DFT results

otherwise H-passivated (110) surface of Si, band of the Si-H stretch of SiH2 bonded to C and Si (2 modes per cell) at the reacting site after the step SiH3CH3(g) → SiH2CH3* + H* (at two bonded surface atoms (bare Si and bare Si)), 1.3 nm² surface cell | rev-vdW-DF2 (remark: the product may have lower forms) | mean length of the bonds involved in the stretch: 1.497 Å